Calculated properties

Crystal & Symmetry & Method & V/N [Å3/atom] \\
\hline
orthorhombic KNaBi$_{8}$O$_{12}$I$_{2}$ & Immm & DFT (PBE) & 27.1 \\
orthorhombic NaAgSc$_{2}$TeSe$_{3}$ & Pmmm & DFT (PBEsol) & 21.9 \\
Cs4SnPbCl12 & P4/mmm & DFT (PBEsol) & 30.9 \\
monoclinic SnGe$_{2}$O$_{6}$ & C2/c & SevenNet-l3i5 (machine-learned potential) & 13.9 \\